Simulation summary

compound, symmetry, system, theory, remark, result
intermetallic Mn3Ni5, Cmmm, -, PET-OMat-S (machine-learned potential), -, volume 12 Å³/atom
Pd2AsTe, P-6m2, -, PBEsol, -, elastic constant C13 102.0 GPa; elastic constant C33 180.8 GPa; elastic constant C44 23.11 GPa; Poisson's ratio (Hill average) 0.417; longitudinal speed of sound in a polycrystal 4.178 km/s; transverse speed of sound in a polycrystal 1.579 km/s
intermetallic NbRh2, Fd-3m, -, PBEsol, -, lowest optical phonon at the zone centre (negative if imaginary) -121.6 cm⁻¹
V2Te9 (vanadium telluride), C2/c, -, PET-OMat-S (machine-learned potential), doubtful: it includes the strain energy of another functional's geometry, energy of formation -0.2 eV/atom
RuAg2Cu3, P3m1, +2.4% biaxial strain in the (0001) plane, PBEsol, -, strain normal to the (0001) plane -1.861 %
intermetallic MgRh4CoGa2, P4/mmm, +2.4% shear deformation between [001] and [110], r2SCAN, -, density of states within about 0.2 eV of the Fermi level 0.269 states/eV per atom; spin polarisation near the Fermi level -20.91 %; largest spin moment on one atom 2.294 μB; shear stress 2.657 GPa
C5H9NO6S, P-1, -, r2SCAN+D3(BJ), -, calculated band gap 3.4 eV
C4H3N3, Pc, under an applied pressure of 1.5 GPa, rVV10, without LO-TO splitting, top optical phonon 3200 cm-1